Simulation summary

HSE06 predicts that Hg3Se2Te (P-3m1, trigonal) (at the lattice parameters of Pb3Se2Te) has a calculated band gap of 0.00 eV.

PBE predicts that Hf2ZrNbO8 (P-4m2, tetragonal) (+2.4% biaxial strain parallel to (001)) has a calculated band gap of 0.00 eV.

GW (G0W0 from PBE) gives RbPbI2Br (Pmmm) (at 1.5 GPa, started as Pmmm) a calculated band gap of 2.95 eV.

HSE06@PBE gives Cd2AlIn3O8 (R-3m, rhombohedral) a calculated band gap of 2.47 eV.

rev-vdW-DF2 gives Fe5Co2Ni3 (P4/mmm, tetragonal) a calculated band gap of 0.00 eV.

PBEsol predicts that a nanosheet of germanium monoselenide (GeSe) (uniaxially strained in-plane by +1.6%, normal to a shortest lattice vector) has a calculated band gap of 2.16 eV.

LAK gives GaAlN2 (P3m1, trigonal) a calculated band gap of 3.67 eV.

HSE03 predicts that GaAlNP (P3m1, trigonal) has a calculated band gap of 0.00 eV.